Simulation summary

| crystal | space group | case | theory | result |
|---|---|---|---|---|
| CoGe2Ni3Si2 | Pm | - | SevenNet-0 (machine-learned potential) | minimum optical phonon frequency ω_min at the Γ point (imaginary modes negative) 99.06 1/cm |
| Sb4Se3Te3 | C2 | - | PET-OMAD-S (machine-learned potential) | minimum optical phonon frequency ω_min at the Γ point (imaginary modes negative) 30.77 1/cm |
| wurtzite AsGa | - | (0001)-plane biaxial strain: -1.2% | LDA | minimum optical phonon frequency ω_min at the Γ point (imaginary modes negative) 56.21 1/cm |
| GaO3Sc | Cm | - | PBE | minimum optical phonon frequency ω_min at the Γ point (imaginary modes negative) 55.79 1/cm |
| Co2Mn | P-3m1 | at p = 7.5 GPa | MEAM (force field) | minimum optical phonon frequency ω_min at the Γ point (imaginary modes negative) 113.3 1/cm |
| CaF2-type CoSi2 | - | -3% biaxial strain in (001), no Poisson relaxation | vdW-DF | minimum optical phonon frequency ω_min at the Γ point (imaginary modes negative) 329.5 1/cm |
| HfO6Pb2Ti | Pmm2 | (001)-plane biaxial strain: -0.8% | PBE | minimum optical phonon frequency ω_min at the Γ point (imaginary modes negative) 33.27 1/cm; mean clamped-ion dielectric constant 6.218; long-wavelength index of refraction (isotropic average) 2.494 |
| A-type Gd2O3 | - | under uniaxial strain of -3% in the [1-100] direction | SevenNet-0 (machine-learned potential) | minimum optical phonon frequency ω_min at the Γ point (imaginary modes negative) 92.74 1/cm |